Compound	Space group	System	Theory	Remark	Top optical phonon [cm⁻¹]
Tl2MgSiS4	I-42m, tetragonal	on the lattice of K2MgSiS4	HSE06	without LO-TO splitting	521
InVO2	R-3m, rhombohedral	-	PBEsol	without LO-TO splitting	486
RbICl2	P63/mmc	-	r2SCAN	without LO-TO splitting	278
MgYCo4	F-43m, cubic	-	PET-OMat-S (machine-learned potential)	without LO-TO splitting	272
BeAg2PbTe3Se	P1	-	PBEsol	without LO-TO splitting	476
MgCdZnTe3	R3m, rhombohedral	-	LDA	without LO-TO splitting	274
Hf2TiS2Se4	P3m1, trigonal	-1.5% biaxial strain in the (0001) plane	r2SCAN+D3(BJ)	without LO-TO splitting	337
Ti2V2C3N	Cmmm, orthorhombic	-	PET-MAD-S 1.6 (machine-learned potential)	without LO-TO splitting	740
Ag3Pd	Pm-3m, cubic	-	EAM (force field)	without LO-TO splitting	186
Li2InAlS2Se2	C2	-	PET-OMat-S (machine-learned potential)	without LO-TO splitting	410
ZrAg5O3	P31m, trigonal	-	r2SCAN	without LO-TO splitting	682
NbCo2B4	Immm, orthorhombic	-	PET-OMat-S (machine-learned potential)	without LO-TO splitting	793
TiZn	P4/nmm, tetragonal	-	r2SCAN	without LO-TO splitting	277
ordered Sc0.6In0.4N	R-3m, rhombohedral	-	r2SCAN	without LO-TO splitting	642
Heusler GdPd2In	-	-	r2SCAN	without LO-TO splitting	137
FeGa	Pm-3m, cubic	-	LDA	without LO-TO splitting	270